Crystal  Space group  Functional  Remark  Result
tetragonal AgInMg$_2$Se$_4$  I$\bar{4}$2m, No. 121  optB86b-vdW  -  direction-averaged hole mass m$_h$ (harmonic mean) 0.346 m₀
cubic AsB$_4$P$_3$  P$\bar{4}$3m, No. 215  LDA  -  direction-averaged hole mass m$_h$ (harmonic mean) 0.277 m₀; G$_H$ 158.9 GPa; polycrystalline Young's modulus (Hill) 363.4 GPa; max. Γ phonon freq. (computed cell) 796.8 cm⁻¹; ΔE$_{mix}$ vs. F$\bar{4}$3m BP and F$\bar{4}$3m BAs 10.70 meV atom⁻¹; ν$_{VRH}$ 0.143
Ba2WMoO8  I-4  PBEsol  doubtful  direction-averaged hole mass m$_h$ (harmonic mean) 2.991 m₀
hexagonal LiO$_2$Ta  P6$_3$/mmc, No. 194  WC  -  direction-averaged hole mass m$_h$ (harmonic mean) 0.662 m₀